[r2SCAN] InGeTaS5 (P-1), (1-11) surface, ending in S over 2 S: surface energy σ = 0.16 J m-2
[DD-RSH-CAM] TiBaO₃ (Amm2), Cl_O, Wyckoff 4e, x = 0.5, y = 0.24, z = 0.27 (remark: further charges may be stable; By its imaginary polar vibration the perfect crystal would distort at 0 K, and these numbers are for the undistorted form): full width at half maximum of the emission band at room temperature for hole capture at charge 0 = 0.78 eV